Simulation summary

Task: estimate the HSE06 result for Bi substituting for Ge in BaSrGeSe4 (P21/m) (1 in 4) (remark: doubtful: it includes the strain energy of another functional's geometry).
Answer: ΔE_sub 1.88 eV

Task: estimate the r²SCAN result for carbon-site nitrogen (site 2 of 4) in TiTa2C3 (Pmmm) (4.17% N).
Answer: N(E) within ~0.4 eV of E_F 0.301 states/eV per atom